Simulation summary

When YAgSSe (space group Cmm2) is calculated with DD-r²SCANH, the calculated E$_g$^dir is 2.113 eV.
When Ga5AlPAs5 (space group P3m1) is calculated with PET-OMat-S (machine-learned potential), the volume is 23 Å³ per atom.